DFT results

Crystal, Space group, Case, Theory, Result, measured
A-type lanthanum oxide, -, "-3% biaxial strain in (0001), no Poisson relaxation", DFT-r2SCAN, "calculated direct gap Eg,dir 4.375 eV", "La2O3 (C-form, Ia-3): optical gap 5.6 eV (film, onset of strong absorption, UV absorption edge)"
AuCdSn2, "P-3m1, trigonal", +3% biaxial strain parallel to (10-10), PET-OMat-S (machine-learned potential), cell volume per atom 27.4 Å3/atom, -